When an O atom (bonded to 1 In, 1 Ga and 1 Zn at 1.84 to 2.06 Å) in InGaZnO4 in the amorphous phase (pristine structure from quench run 3) is calculated with r2SCAN with semicore states (remark: such values missed their lab check; a learned potential made the glass), the nuclear quadrupole coupling constant C_Q of ¹⁷O is 5.07 MHz.